Calculated properties

monoclinic Al17P18H3(010) surface [Cm, #8] by r2SCAN meta-GGA => surface energy 0.93 J/m2
Na6Th7GeF30 [R-3], (11-20) surface by r2SCAN meta-GGA => surface energy 0.42 J/m2
Ba3ZnO4 [Pmc21], (120) surface by r2SCAN meta-GGA => surface energy 0.58 J/m2
orthorhombic Cd2HgSeS2(010) surface [Cmc2_1, #36] by r2SCAN+rVV10 => surface energy 0.42 J/m2
tetragonal Pt8Pd4Th(112) surface [I4/mmm, #139] by r2SCAN meta-GGA => surface energy 1.47 J/m2
Sm(CN2)Cl [P21/m], (001) surface by r2SCAN meta-GGA => surface energy 0.36 J/m2
Nb10S16F3 [P3m1], (0001) surface by r2SCAN+rVV10 => surface energy 0.20 J/m2
monoclinic GaZnMgBr7(11-1) surface [Cc, #9] by r2SCAN meta-GGA => surface energy 0.14 J/m2
MoS3 [Ama2], (001) surface by r2SCAN+rVV10 (remark: perhaps lowered by a distortion) => surface energy 0.14 J/m2
triclinic Sn2In5Sc3Zn2O18(1-20) surface [P-1, #2] by r2SCAN meta-GGA (remark: may be polar) => surface energy 1.21 J/m2
monoclinic Cs8S4H7Se3F(011) surface [Pm, #6] by r2SCAN+rVV10 => surface energy 0.22 J/m2
cubic Pt3LaSe4(310) surface [Pm-3n, #223] by DFT-LDA => surface energy 0.82 J/m2
Lu2Sc4WN8 [Imm2], (010) surface by r2SCAN meta-GGA => surface energy 1.09 J/m2
monoclinic Hf11N15(10-3) surface [C2/m, #12] by r2SCAN meta-GGA => surface energy 1.37 J/m2
TaNb [P4/nmm], (113) surface by r2SCAN meta-GGA => surface energy 2.72 J/m2
monoclinic Ni2ThY2(10-1) surface [C2/m, #12], without spin polarization by r2SCAN meta-GGA => surface energy 1.10 J/m2
tetragonal Os5Ti4Ge(120) surface [P4/m, #83] by r2SCAN meta-GGA => surface energy 2.93 J/m2
ScHf2NbC3N [R3m], (01-18) surface by r2SCAN meta-GGA => surface energy 1.64 J/m2
C54 TiGe2 [Fddd], (100) surface by r2SCAN+rVV10 => surface energy 1.57 J/m2
rhombohedral ZnBe8Cu3(10-11) surface [R3m, #160] by r2SCAN meta-GGA => surface energy 2.23 J/m2
Nb3Ir4Al2Sb3 [P-43m], (100) surface by r2SCAN+rVV10 => surface energy 2.37 J/m2
monoclinic Mg3Bi4Te9(20-3) surface [C2/m, #12] by r2SCAN+rVV10 => surface energy 0.41 J/m2
MgCdZn3O5 [P21/c], (101) surface by r2SCAN meta-GGA => surface energy 0.94 J/m2
rhombohedral Al2S3(0001) surface [R3m, #160] by r2SCAN+rVV10 (remark: may be polar) => surface energy 0.29 J/m2